[r2SCAN meta-GGA] GaAs [F-43m], Ga on As's site at the As core of the 30° Shockley partial, Burgers vector 1/6⟨112⟩, line along ⟨110⟩, glide plane (111), core structure: glide set, with its core atoms paired along the line, one defect per 16.0 Å of line: distance from Ga to its nearest atom (in the bulk, charge -1) = 2.38 Å, Löwdin charge of Ga (in the bulk, charge -1) = -0.25 e, Hirshfeld moment of Ga (in the bulk, charge -1) = 0.20 μB